With HSE06 (relaxed in HSE06), we obtain for N on O's site in amorphous InGaZnO4 of low density (5.24 g/cm³) (at an O site originally bonded to Ga at 1.91 Å, Zn at 1.95 Å, In at 2.17 Å) (remark: a learned potential made the glass; not checked against measurements, and a related check on crystals missed; one site in one model) a ΔE_rxn of O vacancy filling (½N2 reference, charge 0 → -1, EF = EC, negative when favored) of -0.40 eV and a ΔE_rxn of O vacancy filling (½N2 reference, charge +2 → -1, EF = EC, negative when favored) of -1.47 eV.